Calculated properties

- beta-Ga2O3 in C2/m, Cl on O's site next to Mg on Ga's site, in its lowest form at each charge: HSEsol (remark: not checked against measurements) lowest eigenvalue of the elastic dipole tensor in charge state 0 (positive for lattice expansion) 11.9 eV, intermediate eigenvalue of the elastic dipole tensor in charge state 0 (positive for lattice expansion) 13.5 eV, largest eigenvalue of the defect force-dipole tensor at charge 0 (positive when the defect expands the lattice) 17.0 eV
- monoclinic HfO₂ in P2₁/c, interstitial Cu neighboring an Y substitutional on Hf, in its lowest form at each charge: HSE06 (remark: not checked against measurements) lowest eigenvalue of the elastic dipole tensor in charge state 0 (positive for lattice expansion) 10.2 eV, intermediate eigenvalue of the elastic dipole tensor in charge state 0 (positive for lattice expansion) 13.4 eV, largest eigenvalue of the defect force-dipole tensor at charge 0 (positive when the defect expands the lattice) 22.8 eV